compound, space group, method, remark, result
Al3CoSc3Ge2, P-62m, PET-OMat-S (machine-learned potential), -, G_VRH 72.75 GPa; VRH Young's modulus 175.6 GPa; second-order elastic constant C11 183.8 GPa; second-order elastic constant C12 51.73 GPa; second-order elastic constant C13 63.19 GPa; second-order elastic constant C33 173.8 GPa
Ni7Nb, Fm-3m, r2SCAN, doubtful, G_VRH 86.20 GPa; VRH Young's modulus 228.5 GPa; second-order elastic constant C11 281.4 GPa; second-order elastic constant C12 186.0 GPa; second-order elastic constant C44 128.1 GPa; Hill-averaged Poisson ratio 0.325